Computed values

| formula | space group | functional | ρ_calc [g/cm³] | energy above the lowest-energy combination of other phases [meV per atom] | atomisation energy per atom [eV atom⁻¹] | DOS(EF) [per eV per atom] |
|---|---|---|---|---|---|---|
| AlKSi | P4/nmm | r2SCAN meta-GGA | 2.10 | -60 | 3.19 | 0.15 |